At the PBEsol level, alpha-WO3 (P4/ncc) (remark: doubtful: it includes the strain energy of another functional's geometry) shows a total energy with respect to the P-421m structure of 3.94 meV atom⁻¹.